First-principles data

PBEsol predicts that Ta2Nb4Mo5W [Cm] has a D(E) averaged from about 0.4 eV below to about 0.4 eV above EF of 0.714 states/eV per atom, a VRH shear modulus G of 83.05 GPa, a VRH Young's modulus of 223.3 GPa, a highest zone-center phonon frequency of the computed cell of 267.5 cm-1, an energy relative to the composition-weighted average of TaNb2Mo3 and TaNb2W3 in their P2/m forms of -0.337 meV atom⁻¹ and a νH of 0.345.
PBEsol predicts that HfGa3 [#69] has a D(E) averaged from about 0.4 eV below to about 0.4 eV above EF of 0.282 states/eV per atom.